DFT results

MgCl₂ (101̄4), ligand transfer Cl* + Hdmae → dmae* + HCl (dmae = 2-dimethylaminoethoxide), which hands dmae to a top Mg atom (originally bonded to 5 Cl), A = 1.56 nm² per surface cell / ωB97M-V//r2SCAN+rVV10 (remark: not checked against measurements) / reactant adsorption energy before reaction (negative means binding): -1.62 eV / E(adsorbed products) − E(separated reactants): -0.77 eV / net reaction energy including product desorption, relative to the separated reactants, for the lowest-energy surface form found: -0.78 eV
OH-Si(111) (every atop Si site bearing one OH), etch step (*Si)3Si(OH) + HCl(g) → (*Si)3SiCl + H2O(g) (HCl replacing OH), 1.15 nm² slab model / HSE06-D3(BJ)//r2SCAN+rVV10 with a ωB97M-V cluster correction (remark: not checked against measurements; a proton is already shared or passed in the adsorbed state) / E_ads of the reactant (negative if bound): -0.43 eV
(011̄2) surface of α-AlF₃ at its hexacoordinate site, ligand transfer F* + Al(C2H5)3 → C2H5* + AlF(C2H5)2, which hands C2H5 to a top Al atom (originally bonded to 6 F), A = 1.92 nm² per surface cell / r2SCAN+rVV10 (remark: not checked against measurements) / reactant adsorption energy before reaction (negative means binding): -2.03 eV / E(adsorbed products) − E(separated reactants): -1.52 eV / net reaction energy including product desorption, relative to the separated reactants, for the lowest-energy surface form found: -0.06 eV
ZnF₂ (110), ligand transfer F* + GeCl4 → Cl* + GeFCl3, which hands Cl to a top Zn atom (originally bonded to 5 F), A = 1.65 nm² per surface cell / RPBE//r2SCAN+rVV10 (remark: not checked against measurements) / reactant adsorption energy before reaction (negative means binding): 0.36 eV / net reaction energy including product desorption, relative to the separated reactants: 0.14 eV / E(adsorbed products) − E(separated reactants): 0.76 eV / energy to desorb the gaseous product: -0.62 eV / net reaction energy including product desorption, relative to the separated reactants, for the lowest-energy surface form found: 0.01 eV
SrTiO₃(001) (tetragonal phase, SrO termination, no adsorbates), etch step CF4(g) → CF3 (on 1 O and 1 Sr) + F (on 4 Sr and 1 Ti), with the surface's Ti-O, Sr-O and Sr-O parted (CF4 breaking its C-F bond), A = 1.21 nm² per surface cell / RPBE//r2SCAN+rVV10 (remark: not checked against measurements) / reactant adsorption energy before reaction (negative means binding): 0.09 eV / E(product) − E(separated reactants): -2.93 eV
α-cristobalite SiO₂(101) at a hydroxyl coverage of 4.9 nm⁻² (one OH per silanol Si), reaction Zn-O-H* + SiH(NMe2)3 → Zn-O-SiH(NMe2)2* + HNMe2 (next cycle's ligand exchange; following O-H* + ZnMe2 → O-ZnMe* + CH4 and then O-ZnMe* + H2O → O-Zn(OH)* + CH4; the grafted Zn is bonded to one O and one OH of the surface), lateral cell size 1.63 nm² / rev-vdW-DF2//r2SCAN+rVV10 (remark: not checked against measurements; includes a rearrangement of the surface; other bonds change too; the reference surface relaxed to a lower form) / E_ads before reaction (negative = bound): -0.96 eV
H-covered Ge(001)-2×1, reaction Si2H6(g) + H* → Si2H5* + H2(g) (exchange with a surface group; the molecule's Si atom gives one of its own H atoms to the leaving group, and takes the surface's) at a surface Ge atom, 2.56 nm² cell / rev-vdW-DF2//r2SCAN+rVV10 (remark: not checked against measurements) / reactant adsorption energy (negative if bound): -0.34 eV / overall reaction energy, from separated reactants to separated products: -0.49 eV / reaction energy excluding product desorption (separated reactants to adsorbed products): -0.53 eV / desorption energy of the volatile product: 0.05 eV
clean InP(001)-2×4 mixed-dimer model, reaction NH3(g) → NH2* + H* (dissociative adsorption; NH2 goes to the In atom and H to the P atom) at the two atoms of one dimer (bare In and bare P), lateral cell size 2.77 nm² / rev-vdW-DF2//r2SCAN+rVV10 (remark: not checked against measurements) / E_ads before reaction (negative = bound): -0.74 eV / energy of reaction from isolated reactants to product: 0.00 eV
AlN(0001̄) under H coverage, reaction InCH3(g) + H* → InH(CH3)* (insertion in a surface bond) at a surface N atom, top layer 75% H-covered, surface cell of 1.00 nm² / r2SCAN+rVV10 (remark: not checked against measurements) / E_ads before reaction (negative = bound): -1.24 eV / energy of reaction from isolated reactants to product: -1.01 eV
hydroxylated wurtzite ZnO(0001) with 5.6 bridging OH/nm², reaction O-ZnMe* + H2O → O-Zn(OH)* + CH4 (co-reactant's ligand exchange; following O-H* + ZnMe2 → O-ZnMe* + CH4; the grafted Zn is bonded to one O and one OH of the surface), lateral cell area of 1.08 nm² / rev-vdW-DF2//r2SCAN+rVV10 (remark: not checked against measurements; the polar slab has an unscreened field) / reactant adsorption energy (negative if bound): -1.08 eV / overall reaction energy, from separated reactants to separated products: -0.74 eV / reaction energy excluding product desorption (separated reactants to adsorbed products): -0.84 eV / desorption energy of the volatile product: 0.09 eV
adsorbate-free Ta(110), reaction GaMe3 → GaMe2* + Me* (dissociative adsorption), lateral cell area of 1.23 nm² / rev-vdW-DF2//r2SCAN+rVV10 (remark: not checked against measurements) / reactant adsorption energy (negative if bound): -1.71 eV / energy of the product relative to the separated reactants: -2.67 eV
4H-SiC(0001), with one H on each top Si atom, etch step (*C)3Si• + C2F6(g) → (*C)3SiF + CF3(CF2)(g) (the dangling bond taking F from C2F6), 0.98 nm² cell / r2SCAN+rVV10 (remark: not checked against measurements; on the hexagonally stacked one of this polytype's two terraces) / E_ads of the reactant (negative if bound): -0.22 eV / energy of the separated products relative to the separated reactants: -1.32 eV / final-state energy relative to the separated reactants (products still adsorbed): -1.56 eV / E_des of the gaseous product: 0.25 eV
GaF₃(011̄2) surface at a six-coordinate site, ligand transfer F* + SiCl2(CH3)2 → Cl* + SiFCl(CH3)2, which hands Cl to a top Ga atom (originally bonded to 6 F), A = 2.01 nm² per surface cell / rev-vdW-DF2//r2SCAN+rVV10 (remark: not checked against measurements) / reactant adsorption energy before reaction (negative means binding): -0.90 eV / net reaction energy including product desorption, relative to the separated reactants: -0.66 eV / E(adsorbed products) − E(separated reactants): -1.66 eV / energy to desorb the gaseous product: 1.00 eV
CaF₂ (111), ligand transfer F* + TiCl4 → Cl* + TiFCl3, which hands Cl to a top Ca atom (originally bonded to 7 F), A = 1.52 nm² per surface cell / RPBE//r2SCAN+rVV10 (remark: not checked against measurements) / reactant adsorption energy before reaction (negative means binding): 0.15 eV / net reaction energy including product desorption, relative to the separated reactants: -0.24 eV / E(adsorbed products) − E(separated reactants): -0.06 eV / energy to desorb the gaseous product: -0.18 eV
hydroxylated α-Al₂O₃(0001), with 15.3 bridging OH per nm², reaction O-H* + Mg(EtCp)2 → O-Mg(EtCp)* + EtCpH (first ligand exchange), lateral cell size 1.37 nm² / r2SCAN+rVV10 (remark: not checked against measurements; a ligand has slipped in that state) / E_ads before reaction (negative = bound): -1.73 eV
amorphous Si₂N₂O surface with 1.7 NH₂/nm², 3.4 OH/nm² and 3.4 NH/nm², etch step (*N)(*O)2Si(NH2) + HF(g) → (*N)(*O)SiF(NH2) + *OH (HF breaking the Si-O back bond, with a neighbouring group of the surface as the proton's relay), at the silicon atom that originally has 1.63 and 1.64 Å Si-O bonds and 1.71 and 1.72 Å Si-N bonds, losing the 1.63 Å bond, 1.18 nm² per cell / r2SCAN+rVV10 (remark: not checked against measurements; one patch of a glass that a learned potential made; one site of one small amorphous model; the surface is metastable, as it has a lower form) / E_ads of the reactant (negative if bound): -0.99 eV / product energy relative to the separated reactants at the best site found: -0.65 eV